First-principles data

Zn6S2Se3Te in P3m1, trigonal by Stillinger-Weber (force field) => lowest optical phonon frequency at Γ (imaginary shown as negative) 39.31 cm⁻¹
SnO in Pmn21, +0.5% uniaxial strain along [001] by PET-OMat-S+D3(BJ) (machine-learned potential) => lowest optical phonon frequency at Γ (imaginary shown as negative) 97.61 cm⁻¹
zinc selenide in P6_3mc, hexagonal, at the lattice parameters of ZnS by DFT-PBEsol => lowest optical phonon frequency at Γ (imaginary shown as negative) 21.58 cm⁻¹
Na2Zn2SiSe in P4mm by PET-OMAD-S (machine-learned potential) => lowest optical phonon frequency at Γ (imaginary shown as negative) 34.73 cm⁻¹
Ge5Si in Imm2, orthorhombic, [100] axis strained uniaxially by -3% by PET-MAD-S 1.6 (machine-learned potential) => lowest optical phonon frequency at Γ (imaginary shown as negative) 81.06 cm⁻¹
VMo2C3 in P-6m2, hexagonal by SevenNet-l3i5 (machine-learned potential) => lowest optical phonon frequency at Γ (imaginary shown as negative) 82.26 cm⁻¹
fluorite-type cobalt disilicide in Fm-3m, cubic by PW91 => lowest optical phonon frequency at Γ (imaginary shown as negative) 325.9 cm⁻¹
Al2TeSe in R3m, rhombohedral by vdW-DF-C09 => lowest optical phonon frequency at Γ (imaginary shown as negative) 57.17 cm⁻¹
tungsten trioxide in Pm-3m, cubic by DFT-PBE => lowest optical phonon frequency at Γ (imaginary shown as negative) -286.3 cm⁻¹
ε-TiH2 in I4/mmm, +1% biaxial strain in the (110) plane by PET-OMat-S (machine-learned potential) => lowest optical phonon frequency at Γ (imaginary shown as negative) 1045 cm⁻¹
SnSe in P4/nmm by rev-vdW-DF2 (remark: doubtful) => lowest optical phonon frequency at Γ (imaginary shown as negative) 51.39 cm⁻¹
ZrGa2-type TiAl2, [010] axis strained uniaxially by -1% by DFT-PBE => lowest optical phonon frequency at Γ (imaginary shown as negative) 216.6 cm⁻¹
titanium disulfide in P-3m1, trigonal, (0001) biaxial strain, ε = +1% by GFN1-xTB (tight binding) (remark: doubtful: it relaxed to a cell whose proportions differ from the given one's by over 8%) => lowest optical phonon frequency at Γ (imaginary shown as negative) 222.2 cm⁻¹
Ga3AlAsSb3 in R3m, rhombohedral by PET-MAD-S 1.6+D3(BJ) (machine-learned potential) => lowest optical phonon frequency at Γ (imaginary shown as negative) 40.27 cm⁻¹
Al2PAs in R3m, rhombohedral, 1.5 GPa by DFT-PBEsol => lowest optical phonon frequency at Γ (imaginary shown as negative) 82.68 cm⁻¹
niobium iron antimonide in F-43m, cubic, strained +2.25% in shear between [001] and [110] by DFT-PBEsol => lowest optical phonon frequency at Γ (imaginary shown as negative) 210.0 cm⁻¹